First-principles data

WNbS3Se (space group C2/m) | PBE+D3(BJ) | mean spacing of the layers 6.084 Å
SnZrS2Se2 (space group P2/m) | PBE+D3(BJ) | mean spacing of the layers 5.857 Å
VNi3Te8 (space group C2/m) | rVV10 | mean spacing of the layers 5.681 Å